Calculated properties

With DFT-HSE06, we obtain for a substitutional Sc impurity at the Hf site in monoclinic hafnia (P21/c, no. 14) (spin state with total moment 1 μB for defect charge 0 and 0 μB for defect charge -1) (remark: the same atoms are lower as another defect) an acceptor ionization energy (0/-1) of 0.58 eV and an E_c − ε(0/-1) of 5.14 eV.